Computed values

With r2SCAN+rVV10, we obtain for the etch step (*O)3Si(NH2) + HCl(g) → (*O)3SiCl + NH3(g) (HCl replacing NH2) on α-cristobalite SiO2(101) with 4.9 NH2 per nm² (1.63 nm² cell) (remark: a proton is already shared or passed in the adsorbed state; the saddle covers only a later part of the step; the surface is metastable, as it has a lower form) a zero-point correction to the activation barrier (from the adsorbed state) of 0.03 eV.
With rev-vdW-DF2//r2SCAN+rVV10, we obtain for the etch step F2(g) → F (on 1 Cu) + F (on 3 Cu), with the surface's Cu-Cu and Cu-Cu formed, and Cu-Cu and Cu-Cu parted (F2 breaking its F-F bond) on bare Cu2O(111) (1.24 nm² cell) (remark: not checked against measurements; a state is metallic, and so sensitive to the k-mesh; the surface is metastable, as it has a lower form) a reaction energy (from the separated reactants to the product) of -5.26 eV.
With PBEsol on r2SCAN geometries, we obtain for an added Pd atom in a-Zr<sub>41</sub>Si<sub>11</sub>N<sub>48</sub> (relaxed from the largest voids, site-averaged) (remark: the same calculation in r2SCAN missed its lab check; a learned potential made the glass; some hops end in hardly any well; some hops don't start from their lowest state; single hops understate the barrier to diffusion) a barrier of the easiest single hop of 1.14 eV and a solution energy at the easiest hop's saddle (against bulk Pd) of 0.89 eV.
With HSE06 on r2SCAN geometries, we obtain for an O atom (bonded to 2 Ga and 1 Zn; 3.44 Å from the defect) at an O vacancy (charge 0; the missing O was bonded to 2 In, 1 Ga and 1 Zn; nearest metals In at 1.8 Å, Zn at 1.9 Å, In at 2.3 Å, Zn at 3.2 Å and Ga at 3.2 Å) in amorphous indium gallium zinc oxide with an atomic ratio of In:Ga:Zn = 1:3:2 (remark: such values missed their lab check; a learned potential made the glass; includes a lasting rearrangement of the glass; the sign means little, as η is near 1) a quadrupole coupling C_Q of ¹⁷O of -2.42 MHz.